Computed values

| Compound | Symmetry | Method | Energy relative to the Pna21 structure [meV/atom] |
|---|---|---|---|
| rhombohedral magnesium silicon nitride | R-3m, #166 | PBE+D3(BJ) | 219.3 |
| rhombohedral scandium oxide | R-3c, #167 | MACE-MPA-0 (machine-learned potential) | -38.18 |